Calculated properties

compound & space group & system & functional & remark & result \\
\hline
monoclinic hafnium dioxide & - & Na replacing Hf, net magnetization 0 μB (q = -1), 1 μB (q = -2) & DD-r2SCAN & one charge is never the lowest (negative U); the carrier changes its orbital on the way; one vibration describes it poorly; the host also self-traps holes; from an extrapolated curve; such barriers missed their lab check, and real ones can be far lower & classical hole capture barrier at charge -2 from the configuration coordinate diagram 0.63 eV; non-radiative hole-capture barrier by Marcus theory, starting from charge state -2 0.25 eV \\
c-elemental silicon & - & substitutional Sb impurity adjacent to N at an interstitial site, net magnetization 1 μB (q = +1), 0 μB (q = 0) & HISS & from an extrapolated curve; such barriers missed their lab check, and real ones can be far lower & classical hole capture barrier at charge 0 from the configuration coordinate diagram 0.02 eV \\
β-trisilicon tetranitride & #176 & Se replacing N, 3-fold Si-coordinated N site, mean distance 1.73 Å, total magnetic moment 1 μB for q = 0 and 0 μB for q = -1 & DD-r2SCAN & one charge is never the lowest (negative U); such barriers missed their lab check, and real ones can be far lower & classical barrier for electron capture at charge state 0 (configuration-coordinate diagram) 0.27 eV; electron capture barrier from Marcus theory (initial charge state 0) 0.29 eV; non-radiative hole-capture barrier by Marcus theory, starting from charge state -1 1.58 eV \\
β-gallia & #12 & O monovacancy, on O bonded to 3 Ga at 1.91 Å on average, magnetization 0 μB per cell at charge +2 and 1 μB per cell at charge +1, not the lowest-energy form at charge +2 & hybrid DFT (HSE06) & one charge is never the lowest (negative U); one vibration describes it poorly; from an extrapolated curve; such barriers missed their lab check, and real ones can be far lower & classical barrier for electron capture at charge state +2 (configuration-coordinate diagram) 0.21 eV; electron capture barrier from Marcus theory (initial charge state +2) 0.12 eV \\
4H-carborundum & #186 & S replacing Si, k-type Si site, M = 0 μB (q = 0), M = 1 μB (q = -1), metastable structure at q = 0 & HISS & such barriers missed their lab check, and real ones can be far lower & classical barrier for electron capture at charge state 0 (configuration-coordinate diagram) 0.01 eV; electron capture barrier from Marcus theory (initial charge state 0) 0.02 eV \\
indium gallium zinc oxide (InGaZnO4) & #10 & Sn replacing Ga adjacent to H at an interstitial site, ordered-cation model, N↑ − N↓ equivalent to 1 μB at q = +1 and 0 μB at q = 0, q = 0 not in its lowest-energy configuration but a metastable one & hybrid DFT (HSE06) & one charge is never the lowest (negative U); the pair isn't bound at some charges; one vibration describes it poorly; such barriers missed their lab check, and real ones can be far lower & classical barrier for electron capture at charge state +1 (configuration-coordinate diagram) 0.28 eV; classical hole capture barrier at charge 0 from the configuration coordinate diagram 0.51 eV \\
wurtzite gallium(III) nitride & #186 & Ni at an interstitial site, net magnetization 1 μB (q = +1), 0 μB (q = 0) & DFT (r2SCAN) & from an extrapolated curve; such barriers missed their lab check, and real ones can be far lower & classical hole capture barrier at charge 0 from the configuration coordinate diagram 0.44 eV \\
hexagonal lanthanum(III) oxide & #164 & Mn replacing La, M_tot = 3 μ_B at q = +1, M_tot = 4 μ_B at q = 0, metastable state at q = 0 & DFT (r2SCAN) & one charge is never the lowest (negative U); the host also self-traps holes; from an extrapolated curve; such barriers missed their lab check, and real ones can be far lower & classical hole capture barrier at charge 0 from the configuration coordinate diagram 0.01 eV \\